First-principles data

MS-PBEl predicts that PtLaSb [I41md] has an enthalpy of formation of -1.2 eV per atom.